DFT results

compound, space group, system, functional, result
NbSe2F, Amm2, -, PBEsol, longest Se–neighbour distance in the first coordination sphere 2.607 Å
Cd2SeS, Pmn21, -, PBE, longest Se–neighbour distance in the first coordination sphere 2.683 Å
GeSb2Se2Te2, Imm2, at a pressure of 1 GPa, r²SCAN, longest Se–neighbour distance in the first coordination sphere 3.040 Å; relative volume change -2.713 %
Mn2Ge2Se3Te, Pm, uniaxial strain ∥ [100]: -2.4%, rev-vdW-DF2, longest Se–neighbour distance in the first coordination sphere 3.030 Å; average Poisson strain 0.600 %
cobalt selenide CoSe, Cmcm, ε_biax = +1% in the (001) plane, PBE, longest Se–neighbour distance in the first coordination sphere 2.487 Å; ε_zz (z normal to the (001) plane) -0.621 %
monoclinic Cr3Se4, C2/m, -0.8% uniaxial strain along [010], PBE, longest Se–neighbour distance in the first coordination sphere 2.649 Å; average Poisson strain 0.225 %
In8Te3Se3S2, Pm, -1% biaxial strain in the (001) plane, r2SCAN+D3(BJ), longest Se–neighbour distance in the first coordination sphere 2.674 Å; ε_zz (z normal to the (001) plane) 0.765 %
Se, C2/m, at a pressure of 6 GPa, r²SCAN, longest Se–neighbour distance in the first coordination sphere 2.987 Å; relative volume change -8.379 %
hafnium niobium selenide HfNbSe4, P2/m, at a pressure of 1 GPa, r2SCAN+D3(BJ), longest Se–neighbour distance in the first coordination sphere 2.642 Å; relative volume change -2.595 %
PbCd2SeTe2, Imm2, at a pressure of 4 GPa, r²SCAN, longest Se–neighbour distance in the first coordination sphere 2.871 Å; relative volume change -8.427 %
AgGaSeTe, Cc, ε_biax = -2.4% in the (001) plane, PBEsol, longest Se–neighbour distance in the first coordination sphere 2.584 Å; ε_zz (z normal to the (001) plane) 3.337 %
BeZnSeTe, Pmm2, ε_biax = +2.4% in the (100) plane, PBE+D3(BJ), longest Se–neighbour distance in the first coordination sphere 2.451 Å; ε_zz (z normal to the (100) plane) -0.462 %